DFT results

Q: What does LAK on r2SCAN geometries give for an O atom (bonded to 3 In and 1 Zn; 3.52 Å from the defect) at interstitial H (charge -1; as a hydroxyl; nearest metals In at 2.4 Å, Zn at 2.5 Å, Zn at 2.5 Å, In at 2.6 Å and Zn at 3.4 Å) in amorphous InZnO_x (In/Zn = 1/2) (remark: such values missed their lab check; a learned potential made the glass; it may ionize in a larger cell; metals trap two of the electrons, and in HSE06 such forms are almost never as stable as charge +1)?
A: The ¹⁷O C_Q is -2.36 MHz.

Q: What does HSE06 on r2SCAN geometries give for an O atom (bonded to 3 Ga; 3.37 Å from the defect) at interstitial H (charge +1; as a hydroxyl; nearest metals Ga at 2.4 Å, Ga at 2.5 Å, Ga at 2.6 Å, Ga at 3.0 Å and Ga at 3.4 Å) in amorphous InGaO_x (In/Ga = 1/5) (remark: such values missed their lab check; a learned potential made the glass)?
A: The ¹⁷O C_Q is 4.91 MHz.

Task: estimate the r2SCAN result for an O atom (bonded to 3 In at 2.12 to 2.21 Å) in amorphous InGaZnO_x (In/Ga/Zn molar ratio 4/1/1) (defect-free quenched configuration #6) (remark: such values missed their lab check; a learned potential made the glass).
Answer: ¹⁷O C_Q 2.14 MHz and EFG asymmetry parameter η 0.43

Task: estimate the HSE06 on r2SCAN geometries result for an O atom (bonded to 1 Ga and 2 Zn; to 2 Ga and 1 Zn without the defect; 2.31 Å from the defect) at interstitial H (charge -1; as a hydroxyl; nearest metals Ga at 2.4 Å, Zn at 2.4 Å, Zn at 2.5 Å, Zn at 2.6 Å and Zn at 2.7 Å) in amorphous Ga-Zn oxide (Ga:Zn = 1:2) (remark: such values missed their lab check; a learned potential made the glass; metals trap two of the electrons, and in HSE06 such forms are almost never as stable as charge +1).
Answer: ¹⁷O C_Q 5.08 MHz

Q: What does r2SCAN give for an O atom (bonded to 2 In and 2 Zn; 3.59 Å from the defect) at interstitial H (charge +1; as a hydroxyl; nearest metals Zn at 2.4 Å, In at 2.6 Å, In at 2.8 Å, In at 2.8 Å and In at 3.4 Å) in amorphous InZnO_x (In/Zn = 2/1) (remark: such values missed their lab check; a learned potential made the glass; includes a lasting rearrangement of the glass)?
A: The ¹⁷O C_Q is -2.52 MHz and the EFG asymmetry parameter η is 0.62.

Q: What does r2SCAN give for an O atom (bonded to 2 Ga and 1 Zn; 3.64 Å from the defect) at interstitial H (charge -1; as a hydroxyl; nearest metals Ga at 2.4 Å, Ga at 2.5 Å, Ga at 2.6 Å, Ga at 2.6 Å and Ga at 2.9 Å) in amorphous GaZnO_x (Ga/Zn = 5/1) (remark: such values missed their lab check; a learned potential made the glass; metals trap two of the electrons; includes a lasting rearrangement of the glass)?
A: The ¹⁷O C_Q is 4.49 MHz and the EFG asymmetry parameter η is 0.19.

Q: What does r2SCAN give for an O atom (bonded to 2 In and 1 Ga; 3.97 Å from the defect) at an O vacancy (charge +2; the missing O was bonded to 4 In; nearest metals In at 2.2 Å, In at 2.3 Å, In at 2.3 Å, In at 2.5 Å and In at 3.6 Å) in amorphous In-Ga oxide (In:Ga = 2:1) (remark: such values missed their lab check; a learned potential made the glass)?
A: The ¹⁷O C_Q is 4.59 MHz and the EFG asymmetry parameter η is 0.09.

Task: estimate the HSE06 on r2SCAN geometries result for an O atom (bonded to 2 In and 1 Ga at 1.83 to 2.15 Å) (the lower in coupling of 2 such) in amorphous In-Ga-Zn oxide (In:Ga:Zn = 2:1:2) (defect-free, quenched sample 7) (remark: such values missed their lab check; a learned potential made the glass).
Answer: ¹⁷O C_Q 4.45 MHz

Task: estimate the r2SCAN result for an O atom (bonded to 2 In, 1 Ga and 1 Zn; 3.58 Å from the defect) at an O vacancy (charge +2; the missing O was bonded to 1 In, 2 Ga and 1 Zn; nearest metals Zn at 2.4 Å, Ga at 2.5 Å, In at 2.8 Å, Ga at 2.9 Å and Ga at 3.5 Å) in amorphous In-Ga-Zn oxide (In:Ga:Zn = 3:2:1) (remark: such values missed their lab check; a learned potential made the glass; the sign means little, as η is near 1).
Answer: ¹⁷O C_Q 2.18 MHz and EFG asymmetry parameter η 0.94

Q: What does LAK on r2SCAN geometries give for an O atom (bonded to 2 Ga and 2 Zn; 3.82 Å from the defect) at interstitial H (charge -1; as a hydroxyl; nearest metals Zn at 2.2 Å, Zn at 2.5 Å, Ga at 2.7 Å, Ga at 2.8 Å and Ga at 3.0 Å) in amorphous GaZnO_x (Ga/Zn = 1/1) (remark: such values missed their lab check; a learned potential made the glass; metals trap two of the electrons)?
A: The ¹⁷O C_Q is 3.28 MHz.

Q: What does r2SCAN give for an O atom (bonded to 2 In and 2 Zn at 2.03 to 2.32 Å) in amorphous InGaZnO_x (In/Ga/Zn molar ratio 2/1/3) (defect-free quenched configuration #6) (remark: such values missed their lab check; a learned potential made the glass)?
A: The ¹⁷O C_Q is -2.55 MHz and the EFG asymmetry parameter η is 0.83.

Q: What does HSE06 on r2SCAN geometries give for an O atom (bonded to 2 In and 1 Ga; 3.65 Å from the defect) at an O vacancy (charge 0; the missing O was bonded to 1 In and 2 Ga; nearest metals In at 1.6 Å, Ga at 1.8 Å, Ga at 2.1 Å, In at 2.9 Å and In at 3.6 Å) in amorphous InGaZnO_x (In/Ga/Zn molar ratio 2/3/1) (remark: such values missed their lab check; a learned potential made the glass)?
A: The ¹⁷O C_Q is 4.13 MHz.

Q: What does r2SCAN give for an O atom (bonded to 4 In; 3.62 Å from the defect) at interstitial H (charge +1; as a hydroxyl; nearest metals In at 2.4 Å, In at 2.6 Å, In at 2.7 Å, In at 2.9 Å and In at 3.0 Å) in amorphous In2O3 (remark: such values missed their lab check; a learned potential made the glass)?
A: The ¹⁷O C_Q is 2.66 MHz and the EFG asymmetry parameter η is 0.13.

Q: What does r2SCAN give for an O atom (bonded to 1 In and 2 Ga; 2.90 Å from the defect) at an O vacancy holding one H (charge -1; as H on metal; the missing O was bonded to 1 In and 2 Ga; nearest metals Ga at 1.8 Å, In at 2.1 Å, Ga at 2.4 Å, In at 3.0 Å and Ga at 3.6 Å) in amorphous In-Ga oxide (In:Ga = 1:2) (remark: such values missed their lab check; a learned potential made the glass; it may ionize in a larger cell; metals trap two of the electrons, and in HSE06 such forms are almost never as stable as charge +1)?
A: The ¹⁷O C_Q is 5.44 MHz and the EFG asymmetry parameter η is 0.27.

Task: estimate the LAK on r2SCAN geometries result for an O atom (bonded to 5 In; 3.56 Å from the defect) at an O vacancy (charge 0; the missing O was bonded to 3 In and 1 Ga; nearest metals Ga at 1.6 Å, In at 2.1 Å, In at 2.3 Å, In at 2.6 Å and In at 3.2 Å) in amorphous InGaO_x (In/Ga = 1/1) (remark: such values missed their lab check; a learned potential made the glass).
Answer: ¹⁷O C_Q 1.78 MHz

Q: What does HSE06 on r2SCAN geometries give for an O atom (bonded to 3 Ga; 3.71 Å from the defect) at an O vacancy (charge +2; the missing O was bonded to 3 Ga; nearest metals Ga at 1.9 Å, Ga at 2.1 Å, Ga at 2.4 Å, Ga at 3.5 Å and Ga at 3.5 Å) in glassy Ga2O3 (remark: such values missed their lab check; a learned potential made the glass)?
A: The ¹⁷O C_Q is 5.77 MHz.